Calculated properties

Within DFT (LDA), indium replacing zinc in ZnZrO$_3$ (zinc zirconate) (space group R3c) (1 in 8) (remark: doubtful: it includes the strain energy of another functional's geometry) is found to have a substitution energy of 2.04 eV.
Within DFT-PBEsol, a titanium substitutional in alpha-scandium (1 in 36) is found to have a substitution energy of 0.32 eV.
Tin replacing antimony in a sheet of Bi1 Sb1 Se1 Te2 (1 in 4) was studied in PET-OMat-S (machine-learned potential), where its substitution energy equals -0.16 eV.
Within r2SCAN+D3(BJ), iodine replacing selenium (site 6 of 7) in Se7 Ta2 Te1 W2 (space group P1) (1 in 14) is found to have a substitution energy of 0.29 eV.
Within DFT-PBEsol, zinc replacing aluminum in Al4 Cu1 Ir1 (space group I422) (1 in 16) is found to have a substitution energy of 0.56 eV.
Within DFT-PBE, antimony replacing tin in Mg2 N4 Si1 Sn1 (space group I$\bar{4}$) (1 in 4) is found to have a substitution energy of 1.86 eV.
Within WC, lead replacing chromium in Cr2 F8 Li1 Na1 (space group Immm) (1 in 6) (remark: doubtful: it includes the strain energy of another functional's geometry) is found to have a substitution energy of 2.47 eV.
Sn substituting for Nb in Ta2NbWMo2 (space group Cmm2) (1 in 4) was studied in DFT-r2SCAN, where its substitution energy equals 0.76 eV.